Calculated properties

rhombohedral Ac3PrCs4S8 [No. 166]; r2SCAN+rVV10 shifted to the HSE06 gap (remark: 4f levels left out); direct optical absorption onset E<sub>onset</sub> at 1 μm⁻¹: 3.50 eV; calculated offset of the absorption onset above the band gap: 0.09 eV; direct optical absorption onset E<sub>onset</sub> at 10 μm⁻¹: 3.78 eV; α<sub>direct</sub> at λ = 589 nm: 0.00 per μm; theoretical maximum power conversion efficiency of a 0.5 μm thick solar cell from direct absorption: 1.3 %
Br<sub>5</sub>Li<sub>4</sub>Tl [P3m1]; r2SCAN+rVV10 shifted to the HSE06 gap; direct optical absorption onset E<sub>onset</sub> at 1 μm⁻¹: 3.71 eV; calculated offset of the absorption onset above the band gap: 0.50 eV; direct optical absorption onset E<sub>onset</sub> at 10 μm⁻¹: 4.80 eV; α<sub>direct</sub> at λ = 589 nm: 0.00 per μm; theoretical maximum power conversion efficiency of a 0.5 μm thick solar cell from direct absorption: 0.6 %
tristrontium tetraphosphate (Sr<sub>3</sub>P<sub>4</sub>O<sub>13</sub>) [P-1]; r2SCAN shifted to the HSE06 gap; direct optical absorption onset E<sub>onset</sub> at 1 μm⁻¹: 7.94 eV; calculated offset of the absorption onset above the band gap: 0.69 eV; direct optical absorption onset E<sub>onset</sub> at 10 μm⁻¹: 9.04 eV; α<sub>direct</sub> at λ = 589 nm: 0.00 per μm; theoretical maximum power conversion efficiency of a 0.5 μm thick solar cell from direct absorption: 0.0 %
C<sub>15</sub>H<sub>18</sub>ClF<sub>2</sub>NO [C2]; r2SCAN+rVV10 shifted to the HSE06 gap; direct optical absorption onset E<sub>onset</sub> at 1 μm⁻¹: 5.11 eV; calculated offset of the absorption onset above the band gap: 0.07 eV; direct optical absorption onset E<sub>onset</sub> at 10 μm⁻¹: 5.31 eV; α<sub>direct</sub> at λ = 589 nm: 0.00 per μm; theoretical maximum power conversion efficiency of a 0.5 μm thick solar cell from direct absorption: 0.0 %
KInP2O7 [P21/c]; r2SCAN shifted to the HSE06 gap; direct optical absorption onset E<sub>onset</sub> at 1 μm⁻¹: 6.93 eV; calculated offset of the absorption onset above the band gap: 0.92 eV; direct optical absorption onset E<sub>onset</sub> at 10 μm⁻¹: 7.67 eV; α<sub>direct</sub> at λ = 589 nm: 0.00 per μm; theoretical maximum power conversion efficiency of a 0.5 μm thick solar cell from direct absorption: 0.0 %
C14H19N [P-1]; r2SCAN+rVV10 shifted to the HSE06 gap; direct optical absorption onset E<sub>onset</sub> at 1 μm⁻¹: 4.83 eV; calculated offset of the absorption onset above the band gap: 0.03 eV; direct optical absorption onset E<sub>onset</sub> at 10 μm⁻¹: 5.84 eV; α<sub>direct</sub> at λ = 589 nm: 0.00 per μm; theoretical maximum power conversion efficiency of a 0.5 μm thick solar cell from direct absorption: 0.0 %
lead fluosilicate (PbSiF<sub>6</sub>) [R-3m]; r2SCAN shifted to the HSE06 gap; direct optical absorption onset E<sub>onset</sub> at 1 μm⁻¹: 7.93 eV; calculated offset of the absorption onset above the band gap: 0.24 eV; direct optical absorption onset E<sub>onset</sub> at 10 μm⁻¹: 7.99 eV; α<sub>direct</sub> at λ = 589 nm: 0.00 per μm; theoretical maximum power conversion efficiency of a 0.5 μm thick solar cell from direct absorption: 0.0 %
C<sub>12</sub>H<sub>16</sub>Cl<sub>2</sub>MnN<sub>2</sub>O<sub>3</sub> [P-1]; r2SCAN+rVV10 shifted to the HSE06 gap; direct optical absorption onset E<sub>onset</sub> at 1 μm⁻¹: 3.98 eV; calculated offset of the absorption onset above the band gap: 0.17 eV; direct optical absorption onset E<sub>onset</sub> at 10 μm⁻¹: 5.77 eV; α<sub>direct</sub> at λ = 589 nm: 0.00 per μm; theoretical maximum power conversion efficiency of a 0.5 μm thick solar cell from direct absorption: 0.1 %
Am<sub>2</sub>BaFr<sub>2</sub>O<sub>7</sub> [I4/mmm]; r2SCAN shifted to the HSE06 gap; direct optical absorption onset E<sub>onset</sub> at 1 μm⁻¹: 2.80 eV; calculated offset of the absorption onset above the band gap: 0.04 eV; direct optical absorption onset E<sub>onset</sub> at 10 μm⁻¹: 3.83 eV; α<sub>direct</sub> at λ = 589 nm: 0.00 per μm; theoretical maximum power conversion efficiency of a 0.5 μm thick solar cell from direct absorption: 6.7 %
rorisite (calcium chloride fluoride); r2SCAN shifted to the HSE06 gap; direct optical absorption onset E<sub>onset</sub> at 1 μm⁻¹: 7.69 eV; calculated offset of the absorption onset above the band gap: 0.40 eV; direct optical absorption onset E<sub>onset</sub> at 10 μm⁻¹: 8.40 eV; α<sub>direct</sub> at λ = 589 nm: 0.00 per μm; theoretical maximum power conversion efficiency of a 0.5 μm thick solar cell from direct absorption: 0.0 %
NH4GaBP2O8(OH) [P21/c]; r2SCAN shifted to the HSE06 gap; direct optical absorption onset E<sub>onset</sub> at 1 μm⁻¹: 7.78 eV; calculated offset of the absorption onset above the band gap: 0.85 eV; direct optical absorption onset E<sub>onset</sub> at 10 μm⁻¹: 8.59 eV; α<sub>direct</sub> at λ = 589 nm: 0.00 per μm; theoretical maximum power conversion efficiency of a 0.5 μm thick solar cell from direct absorption: 0.0 %
C<sub>10</sub>H<sub>19</sub>Cl<sub>2</sub>N<sub>5</sub>O<sub>2</sub> [P2<sub>1</sub>]; r2SCAN+rVV10 shifted to the HSE06 gap; direct optical absorption onset E<sub>onset</sub> at 1 μm⁻¹: 5.82 eV; calculated offset of the absorption onset above the band gap: 0.00 eV; direct optical absorption onset E<sub>onset</sub> at 10 μm⁻¹: 5.86 eV; α<sub>direct</sub> at λ = 589 nm: 0.00 per μm; theoretical maximum power conversion efficiency of a 0.5 μm thick solar cell from direct absorption: 0.0 %